DFT results

When the reaction [C5H13O2Si]* + Ru(dmbd)(CO)3 → [C5H13O2Si]Ru(dmbd)(CO)2* + CO (Ru(dmbd)(CO)3 = tricarbonyl(2,3-dimethylbutadiene)ruthenium) at a full inhibitor layer of trimethoxy(propyl)silane (bound by Si(nPr)(OMe)3 + H* → SiC5H13O2* + CH4O; 2.8 per nm²) on a-SiO2 (4.1 OH/nm²) (at a gas pressure of 10 Pa, in a 1.45 nm² simulation cell) is calculated with transition-state theory on ωB97M-V//r2SCAN+rVV10 (remark: not checked against measurements; one patch of a glass that a learned potential made; the slab has a lower form; with estimated vibrations), the lg(r_net / s⁻¹) per site, competing pathways excluded, T = 150 °C is -18.7, the lg(r_net / s⁻¹) per site, competing pathways excluded, T = 250 °C is -15.8 and the lg(r_net / s⁻¹) per site, competing pathways excluded, T = 350 °C is -13.8.
When the reaction O-H* + Ru(EtCp)2 → O-Ru(EtCp)* + EtCpH (Ru(EtCp)2 = bis(ethylcyclopentadienyl)ruthenium) at a full inhibitor layer of butylphosphonic acid (bound by BuPO3H2 + OH* → PC4H10O3* + H2O; 3.3 per nm²), less one molecule per cell, on a-HfO2 (6.7 OH/nm²) (at a gas pressure of 10 Pa, in a 1.19 nm² simulation cell) is calculated with transition-state theory on r2SCAN+rVV10 (remark: not checked against measurements; an unconfirmed saddle; one patch of a glass that a learned potential made; with estimated vibrations), the lg(r_net / s⁻¹) per site, competing pathways excluded, T = 150 °C is -12.7, the lg(r_net / s⁻¹) per site, competing pathways excluded, T = 250 °C is -9.5 and the lg(r_net / s⁻¹) per site, competing pathways excluded, T = 350 °C is -8.3.
We ran transition-state theory on HSE06-D3(BJ)//r2SCAN+rVV10 on the reaction MoCl5 → MoCl4* + Cl* at a full inhibitor layer of 1,3-diisopropylimidazol-2-ylidene (bound by IiPr → IiPr*; 0.9 per nm²) on a-Al2O3 (7.2 OH/nm²) (at a gas pressure of 10 Pa, in a 1.11 nm² simulation cell) (remark: not checked against measurements; a product has no bond to the surface, and might desorb; a surface atom is drawn up, over an unknown barrier; from a constrained structure, not a true saddle; one patch of a glass that a learned potential made; the product can fall back, so it assumes a further step that takes 1 s; the slab has a lower form; with estimated vibrations) and found that its lg(r_net / s⁻¹) per site, competing pathways excluded, T = 250 °C is 3.3, its lg(r_net / s⁻¹) per site, competing pathways excluded, T = 400 °C is 4.0 and its lg(r_net / s⁻¹) per site, competing pathways excluded, T = 550 °C is 1.9.
We ran transition-state theory on rev-vdW-DF2//r2SCAN+rVV10 on the reaction Mo(NtBu)2(NMe2)2 → Mo(NtBu)2(NMe2)* + NMe2* (Mo(NtBu)2(NMe2)2 = bis(tert-butylimido)bis(dimethylamido)molybdenum) at a full inhibitor layer of butanethiol (bound by BuSH → C4H9S* + ½ H2; 5.9 per nm²) on clean Mo(110) (at a gas pressure of 10 Pa, in a 1.54 nm² simulation cell) (remark: not checked against measurements; a surface atom is drawn up, over an unknown barrier; from a constrained structure, not a true saddle; its electronic state is in doubt; the final products' energy is unknown; the top may be a constrained point on the way into the layer; with estimated vibrations) and found that its lg(r_net / s⁻¹) per site, competing pathways excluded, T = 150 °C is -92.6, its lg(r_net / s⁻¹) per site, competing pathways excluded, T = 250 °C is -76.1 and its lg(r_net / s⁻¹) per site, competing pathways excluded, T = 350 °C is -64.9.
When the reaction [C2H4S2]H* + MoO2Cl2 → [C2H4S2]MoO2Cl* + HCl at a full inhibitor layer of 1,2-ethanedithiol (bound by ethanedithiol + NH2* → C2H5S2* + NH3; 3.4 per nm²) on amorphous Si3N4 with 4.3 NH2 and 4.3 NH per 100 Å² of surface (at a gas pressure of 10 Pa, in a 1.16 nm² simulation cell) is calculated with transition-state theory on r2SCAN+rVV10 (remark: not checked against measurements; its edge-sharing tetrahedra may be unusually reactive; one patch of a glass that a learned potential made; the reference layer relaxed to a lower form; the slab has a lower form; with estimated vibrations), the lg(r_net / s⁻¹) per site, competing pathways excluded, T = 250 °C is -2.8, the lg(r_net / s⁻¹) per site, competing pathways excluded, T = 400 °C is -2.3 and the lg(r_net / s⁻¹) per site, competing pathways excluded, T = 550 °C is -2.0.
When the reaction [C2H3O2]* + Mo(C6H6)2 → [C2H3O2]Mo(C6H6)* + C6H6 at a full inhibitor layer of acetic acid (bound by AcOH → C2H3O2* + ½ H2; 7.4 per nm²), less one molecule per cell, on clean W(110) (at a gas pressure of 10 Pa, in a 1.48 nm² simulation cell) is calculated with transition-state theory on r2SCAN+rVV10 (remark: not checked against measurements; a lower path may exist; a structure isn't fully relaxed; from a constrained structure, not a true saddle; the top may be a constrained point on the way into the layer; the true top may be higher; with estimated vibrations), the lg(r_net / s⁻¹) per site, competing pathways excluded, T = 150 °C is -29.5, the lg(r_net / s⁻¹) per site, competing pathways excluded, T = 250 °C is -24.0 and the lg(r_net / s⁻¹) per site, competing pathways excluded, T = 350 °C is -20.2.
We ran transition-state theory on r2SCAN+rVV10 on the reaction [C2H3O2]* + Zr(NMe2)4 → NMe2* + [C2H3O2]Zr(NMe2)3* (Zr(NMe2)4 = tetrakis(dimethylamido)zirconium) at a full inhibitor layer of acetic acid (bound by AcOH → C2H3O2* + ½ H2; 6.7 per nm²), less one molecule per cell, on clean Cu(111) (at a gas pressure of 10 Pa, in a 1.48 nm² simulation cell) (remark: not checked against measurements; from a constrained structure, not a true saddle; the product can fall back, so it assumes a further step that takes 1 s; the top may be a constrained point on the way into the layer; with estimated vibrations) and found that its lg(r_net / s⁻¹) per site, competing pathways excluded, T = 150 °C is -4.4, its lg(r_net / s⁻¹) per site, competing pathways excluded, T = 250 °C is -6.9 and its lg(r_net / s⁻¹) per site, competing pathways excluded, T = 350 °C is -8.6.
We ran transition-state theory on rev-vdW-DF2//r2SCAN+rVV10 on the reaction Ru(tmm)(CO)3 → C7H5O3Ru* + H* (by C-H scission; Ru(tmm)(CO)3 = tricarbonyl(trimethylenemethane)ruthenium) at a full inhibitor layer of butanethiol (bound by BuSH → C4H9S* + ½ H2; 5.7 per nm²), less one molecule per cell, on clean Ru(0001) (at a gas pressure of 10 Pa, in a 1.57 nm² simulation cell) (remark: not checked against measurements; an unconfirmed saddle; assumes that the H is carried off; with estimated vibrations) and found that its lg(r_net / s⁻¹) per site, competing pathways excluded, T = 150 °C is -11.2, its lg(r_net / s⁻¹) per site, competing pathways excluded, T = 250 °C is -9.3 and its lg(r_net / s⁻¹) per site, competing pathways excluded, T = 350 °C is -8.0.